compound  symmetry  system  functional  remark  result
CrFeHgZn  P4mm  at 2 GPa  GGA-PBE  not the ground state  density of electronic states g(E) within roughly 0.2 eV on either side of the Fermi level 0.685 states/eV per atom; mean magnitude of the group velocity on the Fermi surface 2.508 10⁵ m/s; spin polarization near the Fermi level -44.04 %; largest atomic spin magnetic moment 3.584 Bohr magnetons
AlYSe3  R32  biaxially strained by -3% in the (0001) plane  GGA-PBEsol  -  strain energy per atom 14.71 meV/atom; direction-averaged in-plane stress σ_ip (positive for tension) -3.270 GPa
PtRbCsI6  F-43m  biaxially strained by -0.8% in the (111) plane  r²SCAN  -  calculated band gap 0.64 eV
HfN  P6_3mc  -  revPBE  -  density of electronic states g(E) within roughly 0.2 eV on either side of the Fermi level 0.663 states/eV per atom; mean magnitude of the group velocity on the Fermi surface 4.305 10⁵ m/s
CaSrO4  I422  -1.5% uniaxial strain along [001]  r²SCAN  without LO-TO splitting  top zone-centre optical mode 881 cm^-1
AlBNP  P-6m2  strained +4.5% in shear between [1-100] and [11-20]  HSE06@PBE  -  calculated band gap 1.40 eV
GaYTe2H2  Pmm2  -  GGA-PBE  -  volume 20.8 Å³/atom
Mo3WS5Se3  Pm  -  PBE+D3(BJ)  without LO-TO splitting  top zone-centre optical mode 439 cm^-1